DFT results

BaAg2GaSn [P4/nmm], (100) surface, 4.7 Å film; r2SCAN; DOS near E_F (about ±0.2 eV) 0.510 states/eV per atom
AlNi2Mg [Fm-3m], (1 1 0) surface plane, film thickness 8.3 Å; LDA; DOS near E_F (about ±0.2 eV) 0.474 states/eV per atom
Sc2Ni2Si [Immm], (100) surface, 7.8 Å film; LDA; DOS near E_F (about ±0.2 eV) 0.825 states/eV per atom
Rh6Ca2B [Fm-3m]; PBEsol; DOS near E_F (about ±0.2 eV) 0.711 states/eV per atom; polycrystalline shear modulus in the Voigt-Reuss-Hill approximation 71.30 GPa; E_Hill 187.9 GPa; elastic constant C11 247.1 GPa; elastic constant C12 133.8 GPa; elastic constant C44 83.15 GPa